Simulation summary

formula	space group	case	functional	remark	cell volume per atom [Å³ per atom]
Hg2TeSe	P-4m2	-	GGA-PBEsol	-	31.6
InNi2Fe2	R-3m, No. 166	-	HSE12s	doubtful	14.1
CdK2Br2Cl2	C2/m, No. 12	-1.5% biaxial strain in the (001) plane	MS0	-	30.6
Mg4Sr2Ba2SiGe3	I4mm, No. 107	-	r2SCAN meta-GGA	-	27.5
InB3As4	P-4m2, No. 115	-	GGA-PBEsol	-	16.5
AgPt	Fddd, No. 70	-	r2SCAN+D3(BJ)	-	15.9
TiTa4Mo	P-1	-	PET-MAD-S 1.6 (machine-learned potential)	-	17.6
Zn2Pd	P4/mmm, No. 123	-	PET-MAD-S 1.6 (machine-learned potential)	-	17.1
In3Al2AsSb4	R3m	-1% biaxial strain in the (0001) plane	BEEF-vdW	-	32.6
SnSiGe2	Pm, No. 6	+2% uniaxial strain along [010]	PET-OMAD-S (machine-learned potential)	-	25.0
Ga2InP3	Cmc2_1, No. 36	-2.4% biaxial strain in the (100) plane	GGA-PBEsol	-	21.1
PtCuCaSi2	I-4m2, No. 119	+1.2% biaxial strain in the (001) plane	HSE06 hybrid DFT	-	17.1
CuAt	F-43m, No. 216	-	HISS	-	31.1
Ru2ZrGe	Fm-3m, No. 225	-	GGA-PBEsol	-	15.0
Al2Au2Se3Te	C2, No. 5	at 4 GPa	GGA-PBEsol	-	22.3
Sc4InGa	Amm2	-	r2SCAN meta-GGA	-	21.7
Sc2CdS4	P-42m, No. 111	-	HSE03	-	26.8
LaCu2Ge2	I4/mmm	-	LDA+U	-	17.2
Pd5MgP	P4/mmm, No. 123	-	optB86b-vdW	-	15.1
NiPt2CoSi2	R3m, No. 160	+0.75% biaxial strain in the (0001) plane	GGA-PBEsol	-	13.5
Ni2MgAs2	Fmmm, No. 69	-	GGA-PBEsol	-	15.3
GaIn2AsPSb	P1, No. 1	-	r2SCAN+D3(BJ)	-	27.1
TaKAs2	I-42d, No. 122	-	r2SCAN+SOC	-	33.6
BaAsF	Cmcm, No. 63	+2% biaxial strain in the (001) plane	r2SCAN+SOC	-	24.8